Cs4RhO5 [I4] by r²SCAN → atomic volume 23.0 Å3/atom
Ta6CN [P-31c] by r²SCAN → D_calc 15.47 g cm⁻³, ΔE vs. competing phases 108 meV per atom, atomization energy per atom 8.07 eV atom⁻¹, density of states at the Fermi energy 0.79 per eV per atom
cinnabar-type mercury selenide [P3221], gap: HSE06, wavelength: 589, thickness: 500 by r²SCAN with spin-orbit coupling, by independent particles and with the shift to HSE06's gap, at long wavelengths → zero-frequency IPA refractive index n(0) including spin–orbit interaction 3.13, static-limit birefringence Δn(0) at the independent-particle level (SOC included) 0.256
MnP-type nickel germanide (011) by r²SCAN → energy of adsorption of H2O (r²SCAN meta-GGA) -0.29 eV, energy of adsorption of NH3 (r²SCAN meta-GGA) -0.62 eV, E_ads(H2O) − E_ads(NH3) (r2SCAN) 0.332 eV
CaAs2O6 [P-31m] by HSE06 with spin-orbit coupling where it matters, over all directions → electron effective mass 0.47 m0
KRuP [P4/nmm] by r²SCAN → net magnetization 0.00 μ_B/atom
MgIn2S4 [Fd-3m] by HSE → theoretical E_g (direct) 2.75 eV, theoretical band gap with SOC 2.73 eV
Ti3Ta2C4 (20-3) [C2/m] by r²SCAN → E_vac − E_F 3.89 eV
CaHf2Ir3 [P4/mmm] by r²SCAN → elongation of the crystal's equilibrium form 1, Wulff shape flatness 1.46, surface area fraction of the dominant form on the equilibrium crystal shape 28.1 %, weighted surface energy γ̄ (Wulff shape) 1.57 J/m^2, 5 nm particle formation energy -0.635 eV atom⁻¹, Wadell sphericity of the Wulff polyhedron 0.92
Li2CdSnTe4 [I-42m] by HSE06+D3 → theoretical E_g (direct) 1.73 eV, theoretical band gap with SOC 1.39 eV, D_calc 5.15 g cm⁻³, ΔE vs. competing phases 27 meV per atom
ordered Ba0.5Sr0.5O [R-3m] by HSE → E_f -2.64 eV atom⁻¹
Hg2CdTe3 [Cc] by HSE → theoretical E_g (direct) 0.48 eV, theoretical band gap with SOC 0.17 eV